Formula, Space group, Case, measured, Theory, Remark, Result
ZnGeAs2, P-4m2, "Bi substituting for Ge, 1 in 8", -, optPBE-vdW, doubtful: it includes the strain energy of another functional's geometry, substitution energy 0.77 eV
monoclinic BiSn3Cu4Ni6, Cm, "gallium on the tin site (8-fold site), on 1 of 9 sublattice sites", -, r2SCAN+SOC, doubtful: it includes the strain energy of another functional's geometry, substitution energy -0.57 eV
omega-phase Ti, -, "substitutional tungsten atom (11-fold site), on 1 of 48 sublattice sites", -, r2SCAN+D3(BJ)+SOC, -, mean density of states in a window of roughly ±0.4 eV centred on EF 1.041 states/eV per atom
Np, P4/nmm, "(100) surface, 9.1 Å film", -, r2SCAN+SOC, -, workfunction 3.62 eV
cubic NiRhGe, F-43m, -, -, PBEsol+DMFT, -, largest long-lived d-shell local moment in the paramagnetic state 0.065 Bohr magnetons; largest instantaneous d-electron local moment 1.167 Bohr magnetons; ratio of the quasiparticle effective mass to the band mass 1.294
AlInGa4SeS5, Cm, -, -, HSE06+D3, -, calculated electronic band gap 2.42 eV
tetragonal Ni2SrSi2, I4/mmm, -, -, r2SCAN+rVV10, -, mean density of states in a window of roughly ±0.4 eV centred on EF 0.579 states/eV per atom
triclinic GaIn3P2Sb2, P1, "zinc on the gallium site, on 1 of 4 sublattice sites", -, HSE06, -, calculated maximum gap around the Fermi energy 0.251 eV; calculated gap between the highest occupied and lowest unoccupied levels 0.000 eV
BaAl2Te4, P4/nbm, "Rb substituting for Ba, 1 in 4", -, HSE06, -, calculated maximum gap around the Fermi energy 2.329 eV; calculated gap between the highest occupied and lowest unoccupied levels 0.000 eV
monoclinic Nb2LaO6(110) surface, C2/m, film 14.7 angstroms in thickness, -, PBEsol, -, valence band maximum below the vacuum level 3.67 eV
alpha-HGaO2(010) surface, Pnma, film 7.4 angstroms in thickness, "HGaO2 (α, Pnma): optical gap = 5.27 eV (direct allowed transition, sol-gel dip-coated film on quartz, UV-VIS absorption)", HSE12, -, calculated min. direct gap 4.895 eV
cubic W(110) surface, Pm-3n, film 15.1 angstroms in thickness, W (Im-3m): mean surface energy = 2.8 J/m² (solid-vapor surface), EAM (force field), -, γ_surf 2.02 J/m^2